AgCdCr4Se8 [F-43m] by r2SCAN → elastic stiffness C11 91.8 GPa, elastic stiffness C12 61.5 GPa, elastic stiffness C44 20.8 GPa
Nb<sub>5</sub>P<sub>3</sub> [#62] by r2SCAN → number of electrons in occupied 4d states per Nb atom 4.4, barycentre of the filled part of the Nb 4d band referenced to the Fermi energy -3.02 eV, number of electrons in occupied 3p states per P atom 3.5, barycentre of the filled part of the P 3p band referenced to the Fermi energy -4.94 eV
guanine (C5H5N5O) [P21/c] by r²SCAN+rVV10 → calculated band-gap energy 3.15 eV
Ba<sub>2</sub>CaMg<sub>3</sub>Sn<sub>4</sub> [#115] by r2SCAN → mean atoms-in-molecules (AIM) charge on Ba 1.25 e, mean atoms-in-molecules (AIM) charge on Ca 1.31 e, mean atoms-in-molecules (AIM) charge on Mg 1.39 e, mean atoms-in-molecules (AIM) charge on Sn -1.99 e
AlNiSi<sub>2</sub>Sr [#119] by r2SCAN → V<sub>zz</sub>(Sr) 0.32 ×10²¹ V/m², EFG asymmetry parameter η at the Sr site 0.00, magnitude of C<sub>Q</sub>(Sr) 2.40 MHz, highest zero-field quadrupole resonance frequency of the Sr nuclei 0.399 MHz, V<sub>zz</sub>(Ni) -0.41 ×10²¹ V/m², EFG asymmetry parameter η at the Ni site 0.00
Cs2NaLi2I5 [C2/m] by r²SCAN+rVV10 → effective hole mass along a direction tilted 8° from the c axis 0.67 m₀, hole eff. mass (b direction) 3.6 m₀, hole effective mass at 8° from the normal to the bc plane 3.7 m₀
CaSc3Se4 [Cmmm] by r2SCAN → worst-axis resistivity scaling figure of merit ρ<sub>0</sub> × λ 15.7 ×10⁻¹⁶ Ω m²
C<sub>10</sub>H<sub>10</sub>BrNO<sub>3</sub>S [#2] by r²SCAN+rVV10 → distance to the convex hull 287 meV atom⁻¹, cohesion energy 4.77 eV per atom, volumetric mass density 1.87 g cm⁻³
C<sub>12</sub>H<sub>10</sub>N<sub>2</sub>O [#7] by r²SCAN+rVV10 → band-gap shift per unit pressure -115 meV/GPa, calculated ∂E<sub>g</sub>/∂(ln V) 1.41 eV, calculated a<sub>V</sub> (lowest direct gap) 1.41 eV, bulk modulus 12.3 GPa
CoO<sub>5</sub>Ti<sub>2</sub> [#15] by r²SCAN+U → magnetic moment per atom 0.00 μB per atom
AtBiO<sub>2</sub>Pb [#107] by r²SCAN shifted to the HSE06 gap + spin-orbit coupling → long-wavelength limit of the optical refractive index n<sub>∞</sub> 2.93, electronic part of the relative permittivity (ε<sub>el</sub>) 8.61, optical constant n at 589 nm 3.10, long-wavelength refractive-index anisotropy 0.315, 589 nm birefringence 0.007, direct absorption edge (α = 1 μm⁻¹) 1.14 eV
Au<sub>3</sub>Ga<sub>2</sub>Y [#12] by r2SCAN → number of electrons in occupied 4d states per Y atom 2.0, barycentre of the filled part of the Y 4d band referenced to the Fermi energy -2.64 eV, number of electrons in occupied 5d states per Au atom 9.6, barycentre of the filled part of the Au 5d band referenced to the Fermi energy -5.14 eV, number of electrons in occupied 4s states per Ga atom 1.3, barycentre of the filled part of the Ga 4s band referenced to the Fermi energy -6.96 eV
CeHfF7 [P2_1, No. 4] by r²SCAN+U → heat of formation -4.24 eV per atom
NaVF6 [C2/m] by r²SCAN shifted to the HSE06 gap → long-wavelength limit of the optical refractive index n<sub>∞</sub> 1.57, electronic part of the relative permittivity (ε<sub>el</sub>) 2.45, optical constant n at 589 nm 1.60, long-wavelength refractive-index anisotropy 0.001, 589 nm birefringence 0.001, Abbe number (ν<sub>d</sub>) 23
MnO<sub>8</sub>Pd<sub>2</sub>Zn<sub>2</sub> [#12] by r2SCAN → largest magnetic moment from the spin density integrated over an atomic sphere 2.53 Bohr magnetons
BrCl<sub>3</sub>Ru [#12] by r²SCAN+rVV10 → electron effective mass m* 3.20 m₀
AgCs<sub>2</sub>F<sub>6</sub>Ir [#225] by HSE06 → calculated band-gap energy 3.58 eV
Am<sub>2</sub>O<sub>16</sub>Zr<sub>7</sub> [#148] by r2SCAN → mean atoms-in-molecules (AIM) charge on Am 1.67 e, mean atoms-in-molecules (AIM) charge on Zr 2.66 e, mean atoms-in-molecules (AIM) charge on O -1.37 e
D019 Co<sub>3</sub>Cr by r2SCAN → site-projected magnetic moment of Cr -2.78 Bohr magnetons, site-projected magnetic moment of Co 1.54 Bohr magnetons
Cl<sub>2</sub>PRh [#156] by r²SCAN+rVV10 → energy spacing of the two uppermost valence bands 0.00 eV
C<sub>3</sub>Cr<sub>4</sub>Mo<sub>2</sub>Zn<sub>3</sub> [#15] by r2SCAN → Bader volume averaged over Mo sites 14.9 Å3, Bader volume averaged over Cr sites 9.7 Å3, Bader volume averaged over Zn sites 14.9 Å3, Bader volume averaged over C sites 9.4 Å3
Ca<sub>2</sub>Mg<sub>3</sub>Si<sub>4</sub> [#12] by r2SCAN → elastic stiffness C44 36.7 GPa, elastic stiffness C55 34.0 GPa, elastic stiffness C66 28.6 GPa, elastic stiffness C15 7.3 GPa, elastic stiffness C25 1.7 GPa, elastic stiffness C35 -9.5 GPa
Ga<sub>4</sub>Ir<sub>3</sub>Sr<sub>2</sub>Zn [#115] by r2SCAN → ε<sub>1</sub> at 633 nm -5.5, absorptive part ε<sub>2</sub> of the complex permittivity for 633 nm light 17
FeNa<sub>3</sub>O<sub>9</sub>Te<sub>2</sub> [#12] by r²SCAN+U → minimum tellurium–oxygen bond distance d<sub>min</sub> 1.86 Å, minimum iron–oxygen bond distance d<sub>min</sub> 1.96 Å, minimum sodium–oxygen bond distance d<sub>min</sub> 2.54 Å